First-principles data

At the HSE06 on r2SCAN geometries level, an O atom (bonded to 1 Ga and 2 Zn; 3.77 Å from the defect) at interstitial H (charge +1; as a hydroxyl; nearest metals Ga at 2.5 Å, Zn at 2.6 Å, Ga at 3.2 Å, Zn at 3.3 Å and Ga at 3.3 Å) in amorphous GaZnO_x (Ga/Zn = 2/1) (remark: such values missed their lab check; a learned potential made the glass; includes a lasting rearrangement of the glass) shows a quadrupole coupling C_Q of ¹⁷O of 5.12 MHz.
At the DFT-r2SCAN level, an O atom (bonded to 1 In and 2 Zn; 2.47 Å from the defect) at interstitial H (charge -1; as H on metal; nearest metals Zn at 1.6 Å, Zn at 1.7 Å, In at 3.0 Å, Zn at 3.0 Å and In at 3.1 Å) in amorphous InZnO_x (In/Zn = 1/3) (remark: such values missed their lab check; a learned potential made the glass; the structure isn't a minimum in HSE06; usually not the lowest form at this charge) shows a quadrupole coupling C_Q of ¹⁷O of 5.39 MHz and a field-gradient asymmetry η of 0.31.
At the LAK on r2SCAN geometries level, an O atom (bonded to 3 In and 1 Zn at 2.07 to 2.21 Å) in amorphous In-Zn oxide (In:Zn = 5:1) (defect-free, quenched sample 6) (remark: such values missed their lab check; a learned potential made the glass) shows a quadrupole coupling C_Q of ¹⁷O of 2.58 MHz.
According to DFT-r2SCAN, an O atom (bonded to 2 In and 1 Ga; 3.67 Å from the defect) at interstitial H (charge -1; as a hydroxyl; nearest metals Ga at 2.5 Å, Ga at 2.7 Å, In at 2.7 Å, In at 2.7 Å and Zn at 2.8 Å) in amorphous 1:4:1 indium-gallium-zinc oxide (remark: such values missed their lab check; a learned potential made the glass; metals trap two of the electrons, and in HSE06 such forms are almost never as stable as charge +1; includes a lasting rearrangement of the glass) has a quadrupole coupling C_Q of ¹⁷O of 4.10 MHz and a field-gradient asymmetry η of 0.36.
According to HSE06 on r2SCAN geometries, an O atom (bonded to 3 In and 1 Ga; 2.65 Å from the defect) at an O vacancy holding two H (charge +2; as one H on metal and a hydroxyl; the missing O was bonded to 1 In, 2 Ga and 1 Zn; nearest metals Ga at 1.7 Å, Zn at 2.0 Å, In at 2.2 Å, Ga at 2.9 Å and In at 3.8 Å) in amorphous 2:1:1 indium-gallium-zinc oxide (remark: such values missed their lab check; a learned potential made the glass) has a quadrupole coupling C_Q of ¹⁷O of 1.82 MHz.
At the LAK on r2SCAN geometries level, an O atom (bonded to 2 Ga and 2 Zn at 1.92 to 2.35 Å) in amorphous GaZnO_x (Ga/Zn = 1/1) (defect-free, quenched sample 5) (remark: such values missed their lab check; a learned potential made the glass) shows a quadrupole coupling C_Q of ¹⁷O of -2.00 MHz.
According to LAK on r2SCAN geometries, an O atom (bonded to 1 In, 1 Ga and 1 Zn at 1.83 to 2.08 Å) in amorphous In-Ga-Zn oxide (In:Ga:Zn = 5:1:3) (defect-free, quenched sample 6) (remark: such values missed their lab check; a learned potential made the glass) has a quadrupole coupling C_Q of ¹⁷O of 3.42 MHz.
At the LAK on r2SCAN geometries level, an O atom (bonded to 4 Zn at 1.88 to 2.03 Å) in amorphous In-Zn oxide (In:Zn = 1:5) (defect-free, quenched sample 3) (remark: such values missed their lab check; a learned potential made the glass; the sign means little, as η is near 1) shows a quadrupole coupling C_Q of ¹⁷O of -1.77 MHz.
At the DFT-r2SCAN level, an O atom (bonded to 2 Ga and 1 Zn; 3.05 Å from the defect) at an O vacancy (charge 0; the missing O was bonded to 2 Ga and 1 Zn; nearest metals Ga at 1.3 Å, Ga at 1.5 Å, Zn at 3.1 Å, Ga at 3.9 Å and In at 3.9 Å) in amorphous InGaZnO4 of low density (5.24 g/cm³) (remark: such values missed their lab check; a learned potential made the glass) shows a quadrupole coupling C_Q of ¹⁷O of 5.25 MHz and a field-gradient asymmetry η of 0.49.
According to HSE06 on r2SCAN geometries, an O atom (bonded to 3 In and 1 Zn; 3.96 Å from the defect) at two interstitial H from a split H2 (charge 0; as one H on metal and a hydroxyl; the metals nearest to either H are Zn at 1.6 Å, Zn at 2.4 Å, In at 2.5 Å, Zn at 2.6 Å and In at 2.7 Å) in amorphous InZnO_x (In/Zn = 2/1) (remark: such values missed their lab check; a learned potential made the glass) has a quadrupole coupling C_Q of ¹⁷O of -2.29 MHz.
According to DFT-r2SCAN, an O atom (bonded to 1 In and 3 Zn; 3.55 Å from the defect) at interstitial H (charge -1; as H on metal; nearest metals Zn at 1.7 Å, Zn at 1.9 Å, Zn at 2.0 Å, Zn at 3.1 Å and Zn at 3.4 Å) in amorphous In-Ga-Zn oxide (In:Ga:Zn = 1:3:6) (remark: such values missed their lab check; a learned potential made the glass; usually not the lowest form at this charge; includes a lasting rearrangement of the glass) has a quadrupole coupling C_Q of ¹⁷O of 4.44 MHz and a field-gradient asymmetry η of 0.56.
According to HSE06 on r2SCAN geometries, an O atom (bonded to 1 Ga and 3 Zn; 2.83 Å from the defect) at an O vacancy holding one H (charge -1; as H on metal; the missing O was bonded to 2 Ga and 2 Zn; nearest metals Ga at 1.8 Å, Zn at 2.2 Å, Ga at 2.4 Å, Zn at 3.3 Å and Ga at 3.6 Å) in amorphous In-Ga-Zn oxide (In:Ga:Zn = 1:3:2) (remark: such values missed their lab check; a learned potential made the glass; metals trap two of the electrons, and in HSE06 such forms are almost never as stable as charge +1) has a quadrupole coupling C_Q of ¹⁷O of 2.62 MHz.
At the HSE06 on r2SCAN geometries level, an O atom (bonded to 2 In and 2 Ga; to 1 In and 2 Ga without the defect; 2.58 Å from the defect) at an O vacancy with one H 2.6 Å away (charge -1; as H on metal; the missing O was bonded to 3 In and 1 Ga; the metals nearest to the vacant site are In at 1.7 Å, Ga at 2.2 Å, In at 2.2 Å, Ga at 2.5 Å and Ga at 3.5 Å) in amorphous InGaO_x (In/Ga = 2/1) (remark: such values missed their lab check; a learned potential made the glass; metals trap two of the electrons, and in HSE06 such forms are almost never as stable as charge +1; the sign means little, as η is near 1) shows a quadrupole coupling C_Q of ¹⁷O of 2.41 MHz.
At the r2SCAN with semicore states level, an O atom (bonded to 2 In and 1 Ga at 1.90 to 2.18 Å) in amorphous InGaO_x (In/Ga = 3/1) (defect-free, quenched sample 7) (remark: such values missed their lab check; a learned potential made the glass) shows a quadrupole coupling C_Q of ¹⁷O of 4.51 MHz.
According to HSE06 on r2SCAN geometries, an O atom (bonded to 3 Ga; 3.63 Å from the defect) (the higher in coupling of 2 such) at an O vacancy (charge +2; the missing O was bonded to 3 Ga; nearest metals Ga at 1.7 Å, Ga at 2.1 Å, Ga at 2.8 Å, Ga at 3.1 Å and Ga at 3.6 Å) in amorphous Ga2O3 (remark: such values missed their lab check; a learned potential made the glass; includes a lasting rearrangement of the glass) has a quadrupole coupling C_Q of ¹⁷O of 6.58 MHz.
According to DFT-r2SCAN, an O atom (bonded to 4 Zn; 3.14 Å from the defect) at an O vacancy (charge 0; the missing O was bonded to 1 Ga and 2 Zn; nearest metals Zn at 1.6 Å, Zn at 1.6 Å, Ga at 2.4 Å, Zn at 2.7 Å and Zn at 2.8 Å) in amorphous GaZnO_x (Ga/Zn = 1/5) (remark: such values missed their lab check; a learned potential made the glass) has a quadrupole coupling C_Q of ¹⁷O of -2.43 MHz and a field-gradient asymmetry η of 0.57.
At the HSE06 on r2SCAN geometries level, an O atom (bonded to 3 Ga; 3.33 Å from the defect) at interstitial H (charge -1; as a hydroxyl; nearest metals Ga at 2.4 Å, Ga at 2.5 Å, Ga at 2.6 Å, Ga at 2.6 Å and Ga at 2.9 Å) in amorphous GaZnO_x (Ga/Zn = 5/1) (remark: such values missed their lab check; a learned potential made the glass; metals trap two of the electrons; includes a lasting rearrangement of the glass) shows a quadrupole coupling C_Q of ¹⁷O of 5.18 MHz.
At the DFT-r2SCAN level, an O atom (bonded to 3 In and 1 Zn; 2.59 Å from the defect) at an O vacancy holding one H (charge -1; as H on metal; the missing O was bonded to 2 In, 1 Ga and 1 Zn; nearest metals Zn at 2.0 Å, Ga at 2.1 Å, In at 2.3 Å, In at 2.5 Å and In at 3.2 Å) in amorphous 3:1:1 indium-gallium-zinc oxide (remark: such values missed their lab check; a learned potential made the glass; it may ionize in a larger cell; metals trap two of the electrons, and in HSE06 such forms are almost never as stable as charge +1) shows a quadrupole coupling C_Q of ¹⁷O of 2.22 MHz and a field-gradient asymmetry η of 0.88.
At the LAK on r2SCAN geometries level, an O atom (bonded to 1 In and 2 Ga; 3.18 Å from the defect) at an O vacancy holding one H (charge -1; as H on metal; the missing O was bonded to 1 In and 3 Ga; nearest metals In at 1.5 Å, Ga at 1.7 Å, Ga at 2.1 Å, Ga at 2.7 Å and Ga at 3.0 Å) in amorphous InGaO_x (In/Ga = 1/1) (remark: such values missed their lab check; a learned potential made the glass; metals trap two of the electrons, and in HSE06 such forms are almost never as stable as charge +1; includes a lasting rearrangement of the glass) shows a quadrupole coupling C_Q of ¹⁷O of 4.34 MHz.
At the DFT-r2SCAN level, an O atom (bonded to 4 In; 2.75 Å from the defect) at an O vacancy holding two H (charge 0; as two H on metals; the missing O was bonded to 3 In and 1 Zn; nearest metals In at 2.2 Å, Zn at 2.2 Å, In at 2.3 Å, In at 2.5 Å and Ga at 3.2 Å) in amorphous 4:1:1 indium-gallium-zinc oxide (remark: such values missed their lab check; a learned potential made the glass) shows a quadrupole coupling C_Q of ¹⁷O of 2.89 MHz and a field-gradient asymmetry η of 0.27.
At the DFT-r2SCAN level, an O atom (bonded to 1 In, 2 Ga and 1 Zn; 3.78 Å from the defect) at an O vacancy (charge +2; the missing O was bonded to 2 In, 1 Ga and 1 Zn; nearest metals Ga at 2.1 Å, Zn at 2.4 Å, In at 2.4 Å, In at 2.7 Å and Ga at 3.0 Å) in amorphous 2:1:2 indium-gallium-zinc oxide (remark: such values missed their lab check; a learned potential made the glass; includes a lasting rearrangement of the glass) shows a quadrupole coupling C_Q of ¹⁷O of -3.24 MHz and a field-gradient asymmetry η of 0.55.
At the DFT-r2SCAN level, an O atom (bonded to 2 In and 2 Zn; 2.61 Å from the defect) at an O vacancy holding one H (charge +1; as H on metal; the missing O was bonded to 4 In; nearest metals In at 2.1 Å, In at 2.2 Å, In at 2.4 Å, In at 2.7 Å and Zn at 3.0 Å) in amorphous 2:1:3 indium-gallium-zinc oxide (remark: such values missed their lab check; a learned potential made the glass) shows a quadrupole coupling C_Q of ¹⁷O of 2.58 MHz and a field-gradient asymmetry η of 0.77.
According to LAK on r2SCAN geometries, an O atom (bonded to 2 In and 1 Ga; 3.09 Å from the defect) at an O vacancy (charge +2; the missing O was bonded to 2 In and 2 Ga; nearest metals Ga at 2.4 Å, In at 2.5 Å, Ga at 2.6 Å, In at 2.9 Å and In at 3.6 Å) in amorphous In-Ga-Zn oxide (In:Ga:Zn = 2:3:1) (remark: such values missed their lab check; a learned potential made the glass) has a quadrupole coupling C_Q of ¹⁷O of 4.07 MHz.
According to LAK on r2SCAN geometries, an O atom (bonded to 1 In, 1 Ga and 1 Zn; 3.74 Å from the defect) at an O vacancy (charge 0; the missing O was bonded to 1 In and 2 Ga; nearest metals Ga at 1.5 Å, Ga at 1.8 Å, In at 2.9 Å, In at 2.9 Å and Zn at 3.2 Å) in amorphous In-Ga-Zn oxide (In:Ga:Zn = 1:2:1) (remark: such values missed their lab check; a learned potential made the glass) has a quadrupole coupling C_Q of ¹⁷O of 4.46 MHz.